{"formula": "hydroxyl-covered α-Al2O3(1-102) with terminal OH at 4.1/nm² and bridge-bonded OH at 4.1/nm²", "case": "band of the Al-O stretch of OH bonded to Al (5 modes per cell), lateral cell size 1.2 nm²", "xc": "DFT-PBEsol", "avg. bond length (stretching bonds) [Å]": 1.811}
{"formula": "alpha-cristobalite SiO2 (101) surface carrying 4.9 × 10¹⁴ single silanols/cm²", "case": "band of the Si-O stretch of OH bonded to Hf and Si (one mode per cell) at the reacting site before the step O-HfCl3* + N2H4 → O-HfCl2(NHNH2)* + HCl (earlier: HfCl4 binds at O-H and loses Cl as HCl), lateral cell size 1.6 nm²", "xc": "rev-vdW-DF2", "avg. bond length (stretching bonds) [Å]": 1.688}
{"formula": "Si(100)-(2×1):H with one H bonded to each Si of every dimer", "case": "band of the Si-C stretch of CH2 bonded to C and Si (one mode per cell) at the reacting site after the step Si-H* + Si(nPr)Cl3 → Si-Si(nPr)Cl2* + HCl, lateral cell size 1.2 nm²", "xc": "r2SCAN+rVV10", "remark": "the product may have lower forms", "avg. bond length (stretching bonds) [Å]": 1.861, "Cartesian interatomic force constant along the bond [eV/Å²]": 14.1, "contribution of the assigned motion to the band [%]": 64}
{"formula": "Si0.5Ge0.5(100), dimers OH-terminated on Si and H-terminated on Ge, alternating sides along the row", "case": "band of the antisymmetric Mo-O stretch of O bonded to Mo (one mode per cell) at the reacting site after the step O-H* + MoO2Cl2 → O-MoO2Cl* + HCl, lateral cell size 1.2 nm²", "xc": "rev-vdW-DF2", "remark": "one random arrangement of the alloy; the product may have lower forms", "avg. bond length (stretching bonds) [Å]": 1.711}
{"formula": "bare (110)-oriented Mo", "case": "band of the symmetric Mo-C stretch of C bonded to two C and two Mo (mixed with the symmetric Mo-C stretch of CH bonded to two C and two Mo; skeletal bend at CH bonded to two C and two Mo; one mode per cell) at the reacting site after the step C5H5* → C5H4* + H* (earlier: Cp is adsorbed alone), lateral cell size 1.1 nm²", "xc": "r2SCAN+rVV10", "remark": "the product may have lower forms", "avg. bond length (stretching bonds) [Å]": 2.296, "Cartesian interatomic force constant along the bond [eV/Å²]": 4.8, "contribution of the assigned motion to the band [%]": 34}
{"formula": "(0001) face of beta-Si3N4 carrying 6.0 NH2 sites and 6.0 NH sites per nm²", "case": "band of the symmetric C-H stretch of CH3 bonded to C (one mode per cell) at the reacting site after the step N-Hf(NH2)(NEtMe)2* + NH3 → N-Hf(NH2)2(NEtMe)* + HNEtMe (earlier: Hf(NEtMe)4 binds at N-H and loses NEtMe as HNEtMe, then NH3 replaces the grafted group's NEtMe with NH2, releasing HNEtMe), lateral cell size 1.5 nm²", "xc": "DFT-PBEsol", "remark": "the product may have lower forms", "avg. bond length (stretching bonds) [Å]": 1.104}
{"formula": "amorphous InGaZnO4 surface model (OH coverage = 6.9 nm⁻²)", "case": "band of the antisymmetric C-H stretch of CH3 bonded to C (mixed with the antisymmetric C-H stretch of CH2 bonded to C and Zn; 3 modes per cell) at the reacting site after the step O-H* + ZnEt2 → O-ZnEt* + C2H6, lateral cell size 1.2 nm²", "xc": "rev-vdW-DF2", "remark": "one small patch, and a learned potential made the glass; the product may have lower forms", "avg. bond length (stretching bonds) [Å]": 1.103}
{"formula": "zincblende ZnS(110) surface with one H2S adsorbed per surface Zn atom and 1/3 of the molecules dissociated to SH + H", "case": "band of the S-H stretch of weakly hydrogen-bonded SH2 bonded to Zn (the 2nd highest in wavenumber of 4 such; one mode per cell), lateral cell size 1.2 nm²", "xc": "r2SCAN+rVV10", "avg. bond length (stretching bonds) [Å]": 1.364, "Cartesian interatomic force constant along the bond [eV/Å²]": 21.1, "H-bond length d(H···S) [Å]": 2.52}
{"formula": "hydroxylated (-111) face of monoclinic-phase HfO2 with singly coordinated OH at 2.3 nm⁻² and bridging OH at 2.3 nm⁻²", "case": "band of the C-H stretch of CH3 bonded to C (mixed with the C-H stretch of CH2 bonded to C and Ga; one mode per cell) at the reacting site after the step O-H* + GaEt3 → O-GaEt2* + C2H6, lateral cell size 1.3 nm²", "xc": "rev-vdW-DF2", "remark": "the product may have lower forms", "avg. bond length (stretching bonds) [Å]": 1.104}
{"formula": "Ge(110) with adsorbed H covering the rest of the surface", "case": "band of the Ge-H stretch of GeH bonded to three Ge (one mode per cell) beside the reacting site before the step GeH4(g) → GeH3* + H* (at two bonded surface atoms (bare Ge and bare Ge)), lateral cell size 1.4 nm²", "xc": "r2SCAN+rVV10", "avg. bond length (stretching bonds) [Å]": 1.550, "Cartesian interatomic force constant along the bond [eV/Å²]": 14.3}
{"formula": "(0001) face of 4H-SiC with each surface silicon capped by a single hydrogen atom", "case": "band of the antisymmetric N-C stretch of CH3 bonded to N (mixed with the rock of CH3 bonded to N; 2 modes per cell) at the reacting site after the step Si-H* + Hf(NMe2)4 → Si-Hf(NMe2)3* + HNMe2, lateral cell size 1.0 nm²", "xc": "r2SCAN+rVV10", "remark": "the product may have lower forms", "avg. bond length (stretching bonds) [Å]": 1.452, "Cartesian interatomic force constant along the bond [eV/Å²]": 19.7, "contribution of the assigned motion to the band [%]": 69}
{"formula": "AlN(10-10) with NH2 and H coadsorbed one per site on all first-layer Al and N atoms respectively", "case": "band of the Al-N stretch of NH2 bonded to Al (mixed with the motion of the slab's own bonds; 5 modes per cell) at the reacting site before the step N-H* + N-Hf(NH2)3* → (N)2Hf(NH2)2* + NH3 (earlier: HfCl4 binds at N-H and loses Cl as HCl, then NH3 replaces the grafted group's Cl with NH2, releasing HCl (three times)), lateral cell size 0.9 nm²", "xc": "rev-vdW-DF2", "avg. bond length (stretching bonds) [Å]": 1.839}
{"formula": "GaN(10-10) with NH2 and H coadsorbed one per site on all first-layer Ga and N atoms respectively", "case": "band of the symmetric C-H stretch of CH3 bonded to Si (3 modes per cell) at the reacting site after the step N-H* + SiMe3(NMe2) → N-SiMe3* + HNMe2, lateral cell size 1.0 nm²", "xc": "DFT-PBEsol", "remark": "another conformer than in r2SCAN+rVV10; the product may have lower forms", "avg. bond length (stretching bonds) [Å]": 1.105}
{"formula": "bare (0001)-oriented Ru", "case": "band of the C-H stretch of CH3 bonded to C (the lower in wavenumber of 2 such; one mode per cell) at the reacting site after the step AlMe2(OiPr) → AlMe(OiPr)* + Me*, lateral cell size 1.0 nm²", "xc": "DFT-PBEsol", "remark": "the product may have lower forms", "avg. bond length (stretching bonds) [Å]": 1.117}
{"formula": "bare (111)-oriented Cu", "case": "band of the C-H stretch of CH bonded to two C (one mode per cell) at the reacting site after the step RuCp2 → Ru(C5H5)* + C5H5*, lateral cell size 0.9 nm²", "xc": "r2SCAN+rVV10", "remark": "the product may have lower forms", "avg. bond length (stretching bonds) [Å]": 1.087, "Cartesian interatomic force constant along the bond [eV/Å²]": 32.0}
{"formula": "bare (0001)-oriented Co", "case": "band of the antisymmetric Hf-Cl stretch of Cl bonded to Hf (one mode per cell) at the reacting site after the step HfCl4 → HfCl3* + Cl*, lateral cell size 0.8 nm²", "xc": "r2SCAN+rVV10", "remark": "the product may have lower forms", "avg. bond length (stretching bonds) [Å]": 2.354, "Cartesian interatomic force constant along the bond [eV/Å²]": 11.9}
{"formula": "bare Al(111)", "case": "band of the C-C stretch of CH bonded to two C (mixed with the bend of CH bonded to two C; the highest in wavenumber of 4 such; one mode per cell) at the reacting site after the step RuCp2 → Ru(C5H5)* + C5H5*, 1.1 nm² cell", "xc": "rev-vdW-DF2", "remark": "the product may have lower forms", "avg. bond length (stretching bonds) [Å]": 1.401}